First-principles data

## a-GaZnO (Ga:Zn = 1:5), Zn atom (bonded to 4 O at 1.94 to 2.06 Å), quenched sample no. 7, free of defects
r2SCAN results
remark: such values missed their lab check; a learned potential made the glass
⁶⁷Zn quadrupolar coupling constant C_Q: -15.0 MHz
EFG tensor asymmetry: 0.75

## a-InZnO (In:Zn = 1:5), Zn atom (bonded to 4 O; to 5 O without the defect; 3.50 Å from the defect) at interstitial H (charge -1; as H on metal; nearest metals Zn at 1.7 Å, Zn at 1.7 Å, Zn at 2.6 Å, In at 2.6 Å and In at 3.3 Å)
LAK on r2SCAN geometries results
remark: such values missed their lab check; a learned potential made the glass; usually not the lowest form at this charge
⁶⁷Zn quadrupolar coupling constant C_Q: 19.5 MHz

## amorphous mixed oxide of indium, gallium and zinc in the atomic proportions 1:3:6, Zn atom (bonded to 3 O and 1 H; to 5 O without the defect; 1.70 Å from the defect) at interstitial H (charge -1; as H on metal; nearest metals Zn at 1.7 Å, Zn at 1.7 Å, Ga at 2.9 Å, Zn at 3.1 Å and Ga at 3.4 Å)
LAK on r2SCAN geometries results
remark: such values missed their lab check; a learned potential made the glass; usually not the lowest form at this charge
⁶⁷Zn quadrupolar coupling constant C_Q: -22.0 MHz

## a-InZnO (In:Zn = 1:2), Zn atom (bonded to 4 O; 3.14 Å from the defect) at an O vacancy (charge +2; the missing O was bonded to 2 In and 2 Zn; nearest metals Zn at 1.9 Å, In at 1.9 Å, Zn at 2.0 Å, In at 2.5 Å and Zn at 3.0 Å)
HSE06 on r2SCAN geometries results
remark: such values missed their lab check; a learned potential made the glass
⁶⁷Zn quadrupolar coupling constant C_Q: 12.6 MHz

## a-GaZnO (Ga:Zn = 1:2), Zn atom (bonded to 4 O at 1.94 to 2.02 Å), quenched sample no. 4, free of defects
HSE06 on r2SCAN geometries results
remark: such values missed their lab check; a learned potential made the glass; the sign means little, as η is near 1
⁶⁷Zn quadrupolar coupling constant C_Q: -15.7 MHz